At the r²SCAN+D3(BJ) level, Ga₃InSe₂S₂ (#156) shows a calculated direct gap Eg,dir of 1.377 eV.